With DFT-r2SCAN, we obtain for a B interstitial in 4H-SiC (4H polytype, charge +1, atom: Si with 4 C at 1.84 to 1.94 Å and 1 B at 2.21 Å, 2.2 Å from the defect) a QTAIM atomic charge of Si in the ground state of 2.74 e and a change in Si Bader charge relative to the perfect crystal of 0.00 e.
With RPBE, we obtain for S substitutional for Si at the C11b MoSi₂ (211) twin boundary (Γ = 1/0.85 atoms/nm²) (remark: not checked against measurements) an energy of the solute at its most stable segregation site minus that on a substitutional site in bulk MoSi₂ of -1.08 eV.
With r²SCAN+rVV10//rev-vdW-DF2, we obtain for Ir(cyclo[CH2CHCHCHCHCH])(EtCp) adsorbed on Ir(211) (remark: the same calculation in rev-vdW-DF2 missed its lab check) an E_form (ref. Ir(s), CH₄(g), H₂(g)) of 9.63 eV.
With DD-PBE0, we obtain for F on O's site in amorphous Ga-Zn oxide (Ga:Zn = 5:1) (at an O site originally bonded to Ga at 1.81 Å, Ga at 1.84 Å, Zn at 2.08 Å, Fermi level at the conduction band minimum, against ½F2 and ½O2) (remark: a learned potential made the glass; not checked against measurements; one site in one model) a formation energy in charge state +1 of 0.87 eV and a formation energy in charge state -1 of -0.01 eV.
With ωB97M-V/SMD//B3LYP-D4, we obtain for the first transition state in the aqueous cleavage of the Si-O bond of Si(CH3)(OH)2-OSiH3 (a cluster model of a low-k organosilicate) by HCl (3 further explicit waters, etchant at 1 mol/L, its parts already together, associative path; at this point: Si-Cl forms and 2 H transfers) a Wiberg bond index (WBI) for the Si-O bond to the departing group of 0.44, a charge of the central Si in Knizia's intrinsic atomic orbital scheme of 1.69 e, an IAO charge on the leaving O of -0.90 e and a Wiberg bond order (WBO) of the forming silicon–chlorine bond of 0.46.
Calculations on an ordered monolayer of the phosphonic acid C10H6F17O3P (R-PO(OH)2 → RPO3H* + H*, R = 1H,1H,2H,2H-perfluorodecyl, H* on a surface anion) on clean TiO₂ anatase (101) (molecules packed at 2.07 per nm², 2 to a cell) with r²SCAN+rVV10 on rev-vdW-DF2 geometries (remark: not checked against measurements) yield a reaction energy per molecule relative to the uncoated surface and gas-phase molecules (negative = favorable) of -3.06 eV.
With HSE06-D3//r²SCAN+rVV10, we obtain for MeOH adsorbed on bare Si(100), with buckled dimers (p(2×2)) (undissociated, 0.85 molecules/nm²) (remark: the same calculation in r2SCAN+rVV10 missed its lab check) an adsorbate binding energy Eb (more negative = stronger binding) of -1.16 eV.
With r²SCAN+rVV10//rev-vdW-DF2, we obtain for Mo₅Si₃(110)-Si surface carrying an atomic O adlayer (surface cell area 1.01 nm²) (remark: not checked against measurements) an integral formation energy per adsorbate at 1.0 nm⁻², referred to gaseous O₂ of -3.71 eV, an integral formation energy per adsorbate at 4.0 nm⁻², referred to gaseous O₂ of -3.69 eV, an integral formation energy per adsorbate at 6.0 nm⁻², referred to gaseous O₂ of -3.76 eV, an integral formation energy per adsorbate at 8.0 nm⁻², referred to gaseous O₂ of -3.71 eV and an integral formation energy per adsorbate at 9.9 nm⁻², referred to gaseous O₂ of -3.66 eV.